DFT results

Crystal, Symmetry, Functional, Result, lab value
Mg2Ti5C3, R-3m, r2SCAN, reflectivity at 450 nm 41 %; reflectivity at 550 nm 43 %; reflectivity at 633 nm 45 %; reflectivity at 650 nm 44 %, -
MgIn2N2, R-3m, r2SCAN, K_0 115 GPa, -
Pd3Ag4, Immm, r2SCAN, K_0 135 GPa, -
HfZr2NiPd3As4, Pm, r2SCAN, DOS at the Fermi level (SOC included) 0.13 per eV per atom, -
FeRh4Zn2Si, P4/mmm, r2SCAN, ΔE_f -0.6 eV/atom, -
MoSb4O12, I4/mmm, r2SCAN+U shifted to the HSE06 gap, calculated onset–gap separation (E_onset − E_gap) 0.37 eV; lowest photon energy with direct absorption coefficient α_dir ≥ 10 μm⁻¹ 3.56 eV; direct optical absorption coefficient α at λ = 589 nm 0.00 per μm; limiting efficiency of a 0.5-micrometre-thick solar cell based on the direct absorption spectrum 5.8 %, -
Sr2PtAuN, P4/mmm, r2SCAN, real permittivity ε′ at 633 nm -1.9; dielectric loss factor ε″ at 633 nm wavelength 4.2, -
Sr4RhCu3, Pmm2, r2SCAN, partial DOS of Sr 4d states at E_F per eV and Sr atom 0.50; partial DOS of Rh 4d states at E_F per eV and Rh atom 0.58; partial DOS of Cu 3d states at E_F per eV and Cu atom 0.083, -
K5H3S5O14, C2/m, r2SCAN, ΔE_f -1.6 eV/atom, -
CrNi14Ir, Amm2, r2SCAN, density of electronic states at ε_F 1.10 per eV per atom, -
LHO, P2_1, r2SCAN, conduction-band effective mass 4.90 m_e, -
MnRhPt2, Cmmm, r2SCAN, calculated band gap 0.0 eV, -
IrPd3In4, P4/mmm, r2SCAN, bare intraband plasma frequency ħω_p 6.29 eV; lowest principal unscreened plasma frequency 6.15 eV; energy of the lowest-lying plasmon 12.03 eV; localised surface plasmon Q factor (−ε_1/ε_2) for 633 nm light 0.26; solar absorptivity of the opaque material 36 %; visible light transmittance of a 10 nm film 40 %, -
Co2CrGe, Fm-3m, r2SCAN, average Bader volume of Co 11.5 Å3; average Bader volume of Cr 9.7 Å3; average Bader volume of Ge 13.3 Å3, -
Pt5Cu2In, Pbam, r2SCAN, average Bader volume of Pt 17.1 Å3; average Bader volume of Cu 10.5 Å3; average Bader volume of In 13.2 Å3, -
EuAu3In3, Pmmn, r2SCAN, calculated band gap 0.0 eV, -
Y3TiBi5, P6_3/mcm, r2SCAN+rVV10, bare intraband plasma frequency ħω_p 3.08 eV; lowest principal unscreened plasma frequency 1.89 eV; energy of the lowest-lying plasmon 15.00 eV; solar absorptivity of the opaque material 44 %; visible light transmittance of a 10 nm film 21 %; hyperbolic bandwidth 0.00 eV, -
NdIr2B2, Fddd, r2SCAN, Nd 5d PDOS per atom integrated over occupied states 2.0; band center ε_5d − E_F of occupied Nd states -3.29 eV; Ir 5d PDOS per atom integrated over occupied states 7.8; band center ε_5d − E_F of occupied Ir states -4.12 eV; B 2p PDOS per atom integrated over occupied states 2.5; band center ε_2p − E_F of occupied B states -4.54 eV, -
YMn2S4, P-1, r2SCAN, conduction-band effective mass 2.00 m_e, -
Li4PdP2S8, P-1, r2SCAN, calculated E_g^dir 2.09 eV, -
CaSc2HfS6, R3, r2SCAN, K_0 79 GPa, -
Sn4(PO4)3, R3c, HSE06, calculated band gap 0.0 eV, -
Sc4SiAsS2, P2/m, r2SCAN, imaginary part of the dielectric constant due to interband transitions at 0.5 eV 2.6; imaginary part of the dielectric constant due to interband transitions at 0.75 eV 4.6; imaginary part of the dielectric constant due to interband transitions at 1 eV 6.9; imaginary part of the dielectric constant due to interband transitions at 1.25 eV 8.7; imaginary part of the dielectric constant due to interband transitions at 1.5 eV 10; imaginary part of the dielectric constant due to interband transitions at 2 eV 12, -
C18H24N4O8S2, P-1, r2SCAN+rVV10, modulus of elasticity in shear 6.8 GPa; Young's modulus 17.9 GPa; Poisson's coefficient ν 0.32; density 1.55 g/cm^3; bulk modulus 14.4 GPa; universal elastic anisotropy (A_U) 3.7, -
CsErZnTe3, Cmcm, r2SCAN+rVV10, VBM-referenced center of mass of the occupied Te 5s partial DOS -10.68 eV; Te 5p PDOS per atom integrated over occupied states 4.9; VBM-referenced center of mass of the occupied Te 5p partial DOS -2.00 eV, -
Y2NiIrIn4, Amm2, r2SCAN, nearest-neighbour bond length d(Ni–In) 2.66 Å; nearest-neighbour bond length d(Ir–In) 2.75 Å; nearest-neighbour bond length d(Y–Ni) 2.93 Å; nearest-neighbour bond length d(Y–Ir) 2.98 Å, -
Ho5Ru19P12, P-62m, r2SCAN, modulus of elasticity in shear 94.4 GPa; Young's modulus 249 GPa; Poisson's coefficient ν 0.32; density 9.79 g/cm^3; bulk modulus 225 GPa; universal elastic anisotropy (A_U) 0.29, -
GdIr2, Fd-3m, r2SCAN, net magnetic moment μ 2.4 μ_B/atom, saturation moment per atom 2.28 μB (cubic Laves)
K2LiSrBr5, Cmc21, HSE06, calculated band gap 5.5 eV, -
Rb3K3SrI8, R-3m, r2SCAN+rVV10, volume 48 Å³/atom, -
KNb3O6(SeO3)2, Pbcm, r2SCAN, K 3p PDOS per atom integrated over occupied states 6.0; VBM-referenced center of mass of the occupied K 3p partial DOS -11.49 eV; Nb 4d PDOS per atom integrated over occupied states 2.5; VBM-referenced center of mass of the occupied Nb 4d partial DOS -3.54 eV; Se 4p PDOS per atom integrated over occupied states 2.0; VBM-referenced center of mass of the occupied Se 4p partial DOS -4.79 eV, -
CeRu2P2, I4/mmm, r2SCAN, calculated band gap 0.0 eV, -